First-principles data

Within HSE06, Bi2O2Te [I4/mmm] is found to have a density of electronic states g(E) within roughly 0.4 eV on either side of the Fermi level of 0.024 states/eV per atom.
Ta substituting for Zr (next to 6 S) in Zr3S3Se2Te [P3m1] (1 in 12) was studied in rVV10, where its density of electronic states g(E) within roughly 0.4 eV on either side of the Fermi level equals 0.344 states/eV per atom.